Simulation summary

| Formula | Symmetry | Method | Result |
|---|---|---|---|
| monoclinic MgAl2HfN4 | Pc | HSEsol | average volume per atom 11.8 Å3/atom |
| rhombohedral Pb3SnGe4Te8 | R3m | derived from perturbation theory for the dielectric response (r2SCAN) | largest principal refractive index 5.73; average Born effective charge of Ge 5.87 e |